crystal & symmetry & system & theory & near-Fermi-level density of states (DOS, window half-width ≈ 0.4 eV) [states/eV per atom] & strain energy Es [meV atom⁻¹] & uniaxial stress (+ tensile, − compressive) [GPa] \\
\hline
Pt5Se6Te4 & P3m1 & +2.25% uniaxial strain along [11-20] & HSE06+D3(BJ) & 0.240 & 4.551 & 3.268 \\